Crystal & Method & Remark & Result \\
\hline
V_OH defect (one H inside an O vacancy) in a-In-Hf-Zn-O with In:Hf:Zn = 3:1:2 & DD-PBE0 & a learned potential made the glass; not checked against measurements; leaves out levels buried in the valence band; some of its traps are shallow in r2SCAN, and may ionise in a larger cell & σ(occupied KS defect level) over sites, q = -1 0.43 eV \\
V_O defect in amorphous In-Ga-Mg oxide, In/Ga/Mg = 1/1/1 & HSE06 (relaxed in HSE06) & a learned potential made the glass; probably too shallow; leaves out levels buried in the valence band & σ(occupied KS defect level) over sites, q = 0 0.40 eV \\